First-principles data

Calculations on an O atom (bonded to 1 In, 1 Ga and 1 Zn; 3.60 Å from the defect) at interstitial H (charge -1; as a hydroxyl; nearest metals Zn at 2.6 Å, In at 2.8 Å, In at 2.8 Å, Zn at 2.9 Å and Zn at 3.1 Å) in underdense amorphous InGaZnO4 of density 4.75 g/cm³ with HSE06 on r2SCAN geometries (remark: such values missed their lab check; a learned potential made the glass; it may ionize in a larger cell; metals trap two of the electrons, and in HSE06 such forms are almost never as stable as charge +1; the sign means little, as η is near 1) yield a nuclear quadrupole coupling constant C_Q of ¹⁷O of -4.95 MHz.